{"compound": "ordered CuGa0.5Al0.5Te2", "space_group": "I-4, No. 82", "system": "neutral Al vacancy (V(Al))", "method": "r²SCAN+rVV10", "vacancy-induced Δμ_tot [Bohr magnetons]": 0.00}
{"compound": "Ba17MgCr12S36", "space_group": "P1", "method": "r2SCAN", "net magnetization [Bohr magnetons per atom]": 0.00}
{"compound": "Ruddlesden-Popper ZrBa2O4", "space_group": "I4/mmm, No. 139", "system": "(100) facet", "method": "the study of adsorption in HSE06+D4 (starting from r²SCAN's structures)", "F* adsorption energy ΔE_ads (hybrid DFT, HSE06+D4) [eV]": 0.28}
{"compound": "Ag8CrSb7S8", "space_group": "P1", "method": "HSE06", "theoretical energy gap [eV]": 0.09}
{"compound": "Au2Mg", "space_group": "I4/mmm, No. 139", "system": "(110) facet", "method": "r2SCAN", "r²SCAN ΔE_ads(H) [eV]": 0.134, "CO adsorption energy using the regularized-restored SCAN (r²SCAN) functional [eV]": -0.39, "r2SCAN adsorption energy of H relative to that of CO [eV]": 0.52}
{"compound": "VAl7Cu8O16", "space_group": "R-3m, No. 166", "method": "B3LYP", "enthalpy of formation [eV per atom]": -2.34}
{"compound": "CdAg2SiTeS3", "space_group": "Cm, No. 8", "system": "(010) facet", "method": "r2SCAN", "surface energy per unit area [J/m2]": 0.40}
{"compound": "Lu5Si3N", "space_group": "P63/mcm", "system": "(10-11) surface", "method": "r2SCAN", "surface energy per unit area [J/m2]": 1.51}
{"compound": "Zr2PCl2", "space_group": "P-3m1, No. 164", "method": "r²SCAN+D4", "mean atomic volume [Å³ per atom]": 21.8}
{"compound": "rock salt LaS", "space_group": "Fm-3m, No. 225", "system": "(100) facet", "method": "PBEsol", "surface energy per unit area [J/m2]": 0.65}
{"compound": "Nb54C", "space_group": "P4/mmm", "system": "no spin", "method": "r2SCAN", "mean atomic volume [Å³ per atom]": 17.9}
{"compound": "KPaO3", "space_group": "Pm-3m", "method": "DD-r²SCANH with spin-orbit coupling", "theoretical energy gap [eV]": 5.29}